First-principles data

(Sc, F)-codoped Pbcn HfO₂ with 12.5% of the cations replaced by Sc and 6.25% of the anions by F, stress-free, one quasi-random Hf28Sc4O60F4 cell / GGA-PBEsol (remark: not checked against measurements) / pseudocubic lattice parameter, shortest axis 4.902 angstrom / intermediate pseudo-cubic cell parameter 5.208 angstrom / longest pseudocubic axis 5.714 angstrom